Simulation summary

Compound & Symmetry & Functional & E_f [eV/atom] & measured \\
\hline
wurtzite SiC & - & r2SCANh & -0.31 & SiC (β, cubic, F-43m): formation enthalpy -0.338 eV/atom (298 K) \\
Al2O3 & Cmcm & r2SCAN meta-GGA & -3.25 & Al2O3 (rhombohedral, R-3c): formation enthalpy -1675.7 kJ/mol (298 K) \\
Cu2CdGeTe2S2 & C2, #5 & r2SCAN meta-GGA & -0.35 & - \\
Nb2CS2 & R-3m & r2SCAN meta-GGA & -1.03 & - \\
MgSiAs2 & C222, #21 & r2SCAN meta-GGA & -0.39 & - \\
Cu2MgTi2Ta2O12 & Pnnn, #48 & r2SCAN+U & -2.71 & - \\
LaRu3B2 & P6/mmm, #191 & revTPSS & -0.41 & - \\
Y2Ir3Cu & P6_3/mmc, #194 & r2SCAN meta-GGA & -0.68 & - \\